Simulation summary

crystal, space group, theory, result
Sr2PuCl8, C2/m, r2SCAN+U, size of the spin moment per plutonium atom with spin-orbit interaction included 3.66 μ_B; net μ_spin (SOC) 3.86 μB per formula unit
Hg3MoTe2F6, "C2/m, No. 12", r2SCAN+U+rVV10, shortest Mo–F distance 1.94 angstrom; shortest Hg–Te distance 2.66 angstrom